When the recoil ejection of MoCl from the surface of initially bare Mo(100), then modified (added Cl: 5.1 per nm²) (kick along the outward normal to the group MoCl as a whole with ligands that it shared with its neighbours, which has 9 Mo-Mo and 1 Cl-Mo bonds to the surface and whose Mo lies 2.12 Å below the highest atom, 0.79 nm² cell at 0 K, one trajectory after a recoil of 8.187 eV) is calculated with r²SCAN molecular dynamics, the kinetic energy of MoCl along the surface normal at t = 15.91 fs is 6.84 eV, the kinetic energy of MoCl along the surface normal at t = 33.62 fs is 4.98 eV, the kinetic energy of MoCl along the surface normal at t = 53.78 fs is 3.64 eV, the kinetic energy of MoCl along the surface normal at t = 76.45 fs is 2.65 eV, the kinetic energy of MoCl along the surface normal at t = 105.03 fs is 1.85 eV and the kinetic energy of MoCl along the surface normal at t = 135.85 fs is 1.28 eV.